With collision-limit rate theory on CCSD(T)//ωB97X-D3(BJ), we obtain for the gas-phase ligand exchange Ni(CH2CHCH2)Cp + In(CH3)3 → Ni(CH3)Cp + In(CH2CHCH2)(CH3)2 (remark: not checked against measurements; no saddle was found, and the real rate may be far lower; a large T1 diagnostic; one step's saddle wasn't found in DFT; needs a change of spin, so may be far slower; another path, which needs no crossing of spins, may set the rate) a log10 of an upper bound on the rate constant in cm³ molecule⁻¹ s⁻¹ (100 °C, triplet path, high-pressure limit) of -30.3, a log10 of an upper bound on the rate constant in cm³ molecule⁻¹ s⁻¹ (200 °C, triplet path, high-pressure limit) of -25.4, a log10 of an upper bound on the rate constant in cm³ molecule⁻¹ s⁻¹ (300 °C, triplet path, high-pressure limit) of -22.3 and a log10 of an upper bound on the rate constant in cm³ molecule⁻¹ s⁻¹ (400 °C, triplet path, high-pressure limit) of -20.1.

Calculations on the reaction MoH2(EtCp)2* → MoH2(cyclo[C(CH2CH2)CHCHCHCH])(EtCp)* + H* on Mo(110) with RPBE//rev-vdW-DF2 (remark: an adsorbate's ring lies on the surface, and has nearly left its metal; it probably has a faster way to split) yield an activation barrier from the adsorbed reactant of 1.02 eV.

With rev-vdW-DF2, we obtain for the reaction AlH(CH3)2* → Al(CH3)2* + H* on Al/Rh-terminated RhAl(110) precovered with 7.9 CH3 per nm² (1.01 nm² cell) (remark: this method missed its lab check on clean surfaces' barriers; the surface itself rearranges; the layer rearranges into a higher form than its reference, and a lower one may exist; it binds differently on the clean surface; the clean surface's value is doubtful) an energy of the transition state less that on the clean surface, both relative to the gas of 2.17 eV.

Calculations on the reaction NH3* + I* → NH2* + HI* on Ni/Si-terminated NiSi(010) (axes b < a < c) with rev-vdW-DF2 (remark: this method missed its lab check) yield an activation barrier from the separately adsorbed reactants of 1.59 eV.

Calculations on the reaction O-H* + O-AlBr2* → (O)2AlBr* + HBr (later ligand exchange; following O-H* + AlBr3 → O-AlBr2* + HBr; the grafted Al is bonded to one O and two OH of the surface) on hydroxylated α-Al2O3 substrate, (0001) face, bridging OH site density 15.3 nm⁻² (1.37 nm² cell) with transition-state theory on r²SCAN+rVV10 (remark: this method missed its lab check on barriers; the products lie above the transition state) yield a log10 of the rate constant of crossing the barrier in s⁻¹ (100 °C) of 8.5, a log10 of the rate constant of crossing the barrier in s⁻¹ (200 °C) of 9.4, a log10 of the rate constant of crossing the barrier in s⁻¹ (300 °C) of 10.0 and a log10 of the rate constant of crossing the barrier in s⁻¹ (400 °C) of 10.4.

Calculations on an O atom (bonded to 1 In, 1 Ga and 1 Zn; 2.80 Å from the defect) at an O vacancy with one H 4.0 Å away (charge -1; as H on metal; the missing O was bonded to 1 In, 1 Ga and 1 Zn; the metals nearest to the vacant site are Ga at 1.4 Å, In at 1.7 Å, Zn at 2.2 Å, Zn at 3.3 Å and In at 3.5 Å) in amorphous-phase InGaZnO4 with r2SCAN meta-GGA (remark: not checked against measurements; a learned potential made the glass; metals trap two of the electrons, and in HSE06 such forms are almost never as stable as charge +1; without the cell's charged background, about 0.2 eV higher per unit of positive charge; with the core hole its sign may differ) yield an initial-state O 1s binding-energy shift (relative to its element's mean in the defect-free film) of -0.12 eV and an initial-state O 1s binding-energy shift (relative to the same atom without the defect) of 0.30 eV.

With DFT (PBEsol), we obtain for the band of the symmetric C-H stretch of CH3 bonded to C (2 modes per cell) at the reacting site after the step O-HfCl3* + iPrOH → O-HfCl2(OiPr)* + HCl (earlier: HfCl4 binds at O-H and loses Cl as HCl) on alpha-cristobalite SiO2 (101) surface carrying 4.9 × 10¹⁴ single silanols/cm² (1.6 nm² cell) (remark: not checked against measurements; another conformer than in r2SCAN+rVV10; the product may have lower forms; rough, from few k-points) an infrared intensity (per cell, summed over both in-plane directions) of 21 km/mol.

Calculations on substitutional aluminum on the lanthanum site complexed with substitutional fluorine on the oxygen site (AlLa–FO) in A-type La2O3 (charge +1, at a 6-fold site of O, Cs symmetry) with r2SCAN meta-GGA yield a mean distance from Al to 4 O neighbours (for the defect's Al, 70-site cell, one k-point) of 1.801 Å, a bond length F-La (the shortest at the defect, 70-site cell, one k-point) of 2.586 Å and a net spin moment of 0 μB.

Calculations on substitutional boron on the silicon site complexed with substitutional magnesium on the silicon site (BSi–MgSi) in 4H-SiC (4H polytype, charge +1, spin 1, on the quasi-cubic site of Si and the quasi-cubic site of Si, about C1 symmetry) with PBEsol on HSE06 geometries yield a net spin on all the B atoms of 0.00 electrons, a net spin on all the C atoms of 1.77 electrons, a net spin on all the Mg atoms of 0.08 electrons and a net spin on all the Si atoms of 0.15 electrons.

Calculations on vacancy-assisted yttrium migration in hexagonal TaSi2 in P6222 (on Ta's site, paired with a vacancy of Ta, rich limits set by the pure elements or spontaneous vacancies, ignoring other compounds) with r2SCAN meta-GGA (remark: this method missed its lab check; an upper bound; diffusion in real samples may be far faster) yield an activation energy of diffusion with equilibrium vacancies (Ta-rich) of 9.04 eV and an activation energy of diffusion with equilibrium vacancies (Si-rich) of 7.66 eV.

Calculations on a Ga atom (bonded to 4 O; 3.52 Å from the defect) at an O vacancy holding one H (charge -1; as H on metal; the missing O was bonded to 2 Ga and 1 Zn; nearest metals Ga at 1.8 Å, Ga at 1.8 Å, Zn at 2.4 Å, Zn at 3.0 Å and Zn at 3.3 Å) in amorphous GaZnO_x (Ga/Zn = 1/1) with HSE06 on r²SCAN geometries (remark: such values missed their lab check; a learned potential made the glass; metals trap two of the electrons; the sign means little, as η is near 1) yield a quadrupole coupling C_Q of ⁷¹Ga of 10.5 MHz.

With r²SCAN+rVV10 with HSE06 band edges, we obtain for a silicon interstitial defect (Si_i) in CdTe (remark: a charge may not be stable; a lower state may be missing; the guest may have taken a host atom's site; spin-orbit coupling matters here, and is left out; an unsure finite-size correction) a transition level above valence band (+4/+2) of 0.03 eV and a transition level below conduction band (+4/+2) of 1.54 eV.